DFT results

At the r2SCAN+D3(BJ) level, a thin (110)-oriented layer of BAs (boron arsenide) (roughly 12 Å in thickness, outermost As sites occupied by Sb) (remark: doubtful) shows a vacuum work function of 4.49 eV.
According to vdW-DF-C09, a thin (100)-oriented layer of Y2Ni2Sn (film thickness ~7 Å, plane indexed on the ordered lattice, Cu replacing the outermost Ni atoms) has a vacuum work function of 2.69 eV.
According to HSE06, a thin (100)-oriented layer of Ta4Ga2C (film thickness ~7 Å, plane indexed on the ordered lattice, Ti replacing the outermost Ta atoms) has a vacuum work function of 4.30 eV.
At the LDA level, a 2D sheet of NbFe2Te3 (P2_1/m) (2 monolayers) shows a vacuum work function of 4.68 eV.
According to r2SCAN+SOC, Mg6IrPd2(10-10) surface (P-3m1) (7.9 Å thin film) has a vacuum work function of 3.77 eV.
According to BEEF-vdW, a thin (11-20)-oriented layer of Ca2AgAuAs2 (roughly 9 Å in thickness, outermost Ag sites occupied by Hg) has a vacuum work function of 4.47 eV.
At the r2SCAN level, TiRuFeAl(110) surface (F-43m) (6.3 Å thin film) (remark: doubtful) shows a vacuum work function of 4.66 eV.
According to HSE06, a thin (001)-oriented layer of MnAl2Ge (film thickness ~8 Å, plane indexed on the ordered lattice, Ga replacing the outermost Al atoms) (remark: doubtful) has a vacuum work function of 4.15 eV.
According to LDA, the (101) surface of NiAu4 (I4/m) (10.0 Å film) has a vacuum work function of 5.42 eV.
According to HISS, IrPt8(110) surface (I4/mmm) (17.6 Å thin film) has a vacuum work function of 5.81 eV.
In the lab, PtSi (Pnma) shows a work function of 5.4 eV (300 K). According to GAM, orthorhombic platinum silicide(110) surface (9.1 Å thin film) has a vacuum work function of 4.68 eV.
At the HSE12 level, a (100) film of V4Rh5 (about 8 Å thick ({110} on the underlying cubic axes), with Ir for the outermost Rh) shows a vacuum work function of 4.53 eV.
According to HSE06, Sc3Mn2PdGe3(010) surface (Amm2) (16.9 Å thin film) (remark: not the ground state; doubtful) has a vacuum work function of 3.46 eV.
According to r2SCAN, SrCuMnSe3(010) surface (P2_1/m) (5.9 Å thin film) has a vacuum work function of 4.26 eV.
At the HSE06 level, BaAu(100) surface (Pnma) (12.4 Å thin film) shows a vacuum work function of 2.04 eV.
According to PBEsol, the (001) surface of WNiSi (Pnma) (13.9 Å film) has a vacuum work function of 4.59 eV.